First-principles data

w-AlN, Si-Li pair (SiAl–LiAl), charge 0, spin 1/2, about C1 symmetry, nucleus: Al with 4 N at 1.87 to 1.91 Å, 1.89 Å from the atom with the most spin, the higher in isotropic coupling's size of 2 such / PBEsol on HSE06 geometries / e²qQ/h of ²⁷Al 4.79 MHz / net unpaired spin inside the atomic Voronoi polyhedron -0.001 electrons
α-Al2O3 in No. 167, La-Hf pair (LaAl–HfAl), charge 0, spin 1/2, about C3 symmetry, nucleus: Al with 6 O at 1.84 to 2.01 Å, 3.57 Å from the atom with the most spin, mean of 3 alike / PBEsol on HSE06 geometries / e²qQ/h of ²⁷Al -3.76 MHz / net unpaired spin inside the atomic Voronoi polyhedron 0.001 electrons
monoclinic HfO2 in P21/c, Al on Hf's site next to Ta on Hf's site, charge +1, spin 1/2, about C1 symmetry, nucleus: Al with 6 O at 1.84 to 2.10 Å, part of the defect, 2.08 Å from the atom with the most spin / r²SCAN on HSE06 geometries (remark: a lower, rearranged state exists; the sign means little, as η is near 1) / e²qQ/h of ²⁷Al -5.63 MHz
A-La2O3, vacancy-Al pair (VO–AlLa), charge +1, spin 1/2, on the O site with 6 La at a mean 2.73 Å, about Cs symmetry, nucleus: Al with 4 O at 1.80 to 1.81 Å, part of the defect, 6.01 Å from the atom with the most spin / r²SCAN on HSE06 geometries / e²qQ/h of ²⁷Al 7.88 MHz / net unpaired spin inside the atomic Voronoi polyhedron 0.005 electrons
N2 O1 Si2 in No. 36, N-Al pair (NO–AlSi), charge 0, spin 1, about C1 symmetry, nucleus: Al with 4 N at 1.78 to 1.88 Å, part of the defect, 1.88 Å from the atom with the most spin / DD-PBE0 on HSE06 geometries / e²qQ/h of ²⁷Al 11.9 MHz / net unpaired spin inside the atomic Voronoi polyhedron -0.005 electrons
ordered Hf0.5Zr0.5O2 in No. 7, Ti-Al pair (TiHf–AlZr), polar orthorhombic phase, Hf and Zr in alternate (001) planes, charge -2, spin 1/2, about C1 symmetry, nucleus: Al with 6 O at 1.91 to 2.12 Å, part of the defect, 4.11 Å from the atom with the most spin / DD-PBE0 on HSE06 geometries / e²qQ/h of ²⁷Al -4.27 MHz / net unpaired spin inside the atomic Voronoi polyhedron 0.000 electrons